DFT results

At the PBEsol on HSE06 geometries level, a vacancy of Ga next to a vacancy of N in wurtzite GaN (space group P63mc) (charge -1, spin 1/2, about C1 symmetry, nucleus: Ga with 4 N at 1.95 Å, 3.49 Å from the atom with the most spin) (remark: the isotropic part lacks core polarization) shows an isotropic hyperfine parameter a(⁶⁹Ga) of -8.49 MHz and a b(⁶⁹Ga) (axial hf term, A∥ = a + 2b) of 0.43 MHz.